DFT (r2SCAN) predicts that an O atom (bonded to 1 In, 1 Ga and 1 Zn; 2.71 Å from the defect) at an O vacancy holding one H (charge -1; as H on metal; the missing O was bonded to 1 In, 1 Ga and 2 Zn; nearest metals Zn at 1.6 Å, Zn at 1.9 Å, Ga at 2.2 Å, In at 2.6 Å and Ga at 3.0 Å) in amorphous InGaZnO4 quenched at 3 K/ps (remark: such values missed their lab check; a learned potential made the glass; metals trap two of the electrons, and in HSE06 such forms are almost never as stable as charge +1) has a ¹⁷O quadrupole coupling constant (C_Q) of 4.35 MHz and a η (EFG) of 0.69.